DFT results

1. Ti24Al8C31 (titanium aluminum carbide) (P4/mmm), spin-paired calculation: r2SCAN ρ_calc 4.47 g cm⁻³, cohesive energy E_c 6.57 eV atom⁻¹, D(E_F) 0.241 per eV per atom
2. Hf-Tl compound Hf3Tl (I4/mmm): r2SCAN ρ_calc 14.07 g cm⁻³, energy relative to competing phases -5 meV/atom, cohesive energy E_c 5.37 eV atom⁻¹, D(E_F) 0.58 per eV per atom
3. monoclinic GdNbO4: r²SCAN+rVV10 ρ_calc 6.93 g cm⁻³, energy relative to competing phases -117 meV/atom, cohesive energy E_c 7.21 eV atom⁻¹
4. Sr2Rh3Sn (R-3m): r2SCAN ρ_calc 8.10 g cm⁻³, energy relative to competing phases -5 meV/atom, cohesive energy E_c 4.34 eV atom⁻¹, D(E_F) 0.55 per eV per atom
5. Fe-Co-Ga compound Fe8Co2Ga (C2/m): r2SCAN ρ_calc 8.13 g cm⁻³, energy relative to competing phases 45 meV/atom, cohesive energy E_c 4.60 eV atom⁻¹, D(E_F) 0.45 per eV per atom
6. AgO2 (silver oxide) (P42/mnm): r2SCAN ρ_calc 6.69 g cm⁻³, cohesive energy E_c 2.58 eV atom⁻¹, D(E_F) 0.351 per eV per atom
7. Na3GdI3Br3 (R3): r²SCAN+rVV10 ρ_calc 4.08 g cm⁻³, energy relative to competing phases 41 meV/atom, cohesive energy E_c 3.34 eV atom⁻¹
8. Ba2ZnS3 (Pnma): r²SCAN+rVV10 ρ_calc 4.58 g cm⁻³, energy relative to competing phases -24 meV/atom [experiment: density 4.52 g/cm³ (orthorhombic, calculated from lattice parameters)]
9. Sc7CrHf16N16 (Fmmm), no spin: r2SCAN ρ_calc 10.36 g cm⁻³, cohesive energy E_c 6.76 eV atom⁻¹, D(E_F) 0.441 per eV per atom
10. TiSn2O6 (P-421m): r2SCAN ρ_calc 6.10 g cm⁻³, energy relative to competing phases 31 meV/atom, cohesive energy E_c 5.46 eV atom⁻¹
11. Sc5Ni4Si6 (scandium nickel silicide) (Immm): PBEsol ρ_calc 4.65 g cm⁻³, energy relative to competing phases 8 meV/atom, D(E_F) 0.28 per eV per atom
12. PuIrGe2 (plutonium iridium germanide) (Immm): r2SCAN ρ_calc 12.45 g cm⁻³, energy relative to competing phases -27 meV/atom, cohesive energy E_c 5.25 eV atom⁻¹, D(E_F) 0.55 per eV per atom
13. Sr2FeWO6 (strontium iron tungsten oxide) (P21/c): r2SCAN ρ_calc 6.86 g cm⁻³, energy relative to competing phases 6 meV/atom, cohesive energy E_c 6.00 eV atom⁻¹
14. Ca3(PO4)2 (R-3m): r²SCAN+rVV10 ρ_calc 3.52 g cm⁻³, energy relative to competing phases -26 meV/atom, cohesive energy E_c 6.00 eV atom⁻¹ [experiment: density 3.452 g/cm³ (γ (tuite structure), synthetic, X-ray density, powder X-ray diffraction); Ca3(PO4)2 (phase not stated): cohesive energy 7278 kJ/mol (298 K, enthalpy of atomisation at 298.15 K)]
15. Y-Pt-In compound YPt4In4 (P42/nmc): r2SCAN ρ_calc 11.15 g cm⁻³, energy relative to competing phases 239 meV/atom, cohesive energy E_c 4.62 eV atom⁻¹, D(E_F) 0.39 per eV per atom
16. Lu31YO32(O2)16 (Cm): r2SCAN ρ_calc 9.32 g cm⁻³, energy relative to competing phases 24 meV/atom, cohesive energy E_c 6.53 eV atom⁻¹
17. Zr16H (zirconium hydride) (P3m1), spin-paired calculation: r2SCAN ρ_calc 6.39 g cm⁻³, cohesive energy E_c 5.51 eV atom⁻¹, D(E_F) 0.858 per eV per atom
18. hcp Hf (P63/mmc): HSE06 ρ_calc 13.03 g cm⁻³, energy relative to competing phases 0 meV/atom [experiment: density 13.31 g/cm³ (hcp)]
19. Nb2VC2 (C2/m): PBEsol ρ_calc 7.24 g cm⁻³, energy relative to competing phases 43 meV/atom, D(E_F) 0.46 per eV per atom
20. BiFeO (bismuth iron oxide) (P2/c): r²SCAN+rVV10 ρ_calc 8.45 g cm⁻³, energy relative to competing phases 233 meV/atom, cohesive energy E_c 4.19 eV atom⁻¹, D(E_F) 0.60 per eV per atom
21. TlTiWO5F (Ima2): r2SCAN ρ_calc 6.52 g cm⁻³, energy relative to competing phases 22 meV/atom, cohesive energy E_c 5.88 eV atom⁻¹
22. Ca3Al8OsO16 (calcium aluminum osmium oxide) (P1): r2SCAN ρ_calc 4.45 g cm⁻³, energy relative to competing phases 139 meV/atom, cohesive energy E_c 6.17 eV atom⁻¹
23. CrSI (Pmmn): r²SCAN+rVV10 ρ_calc 4.56 g cm⁻³, energy relative to competing phases 11 meV/atom, cohesive energy E_c 3.62 eV atom⁻¹
24. AgTa2Te4 (silver tantalum telluride) (C2/m): r²SCAN+rVV10 ρ_calc 9.27 g cm⁻³, energy relative to competing phases 44 meV/atom, cohesive energy E_c 4.59 eV atom⁻¹, D(E_F) 0.42 per eV per atom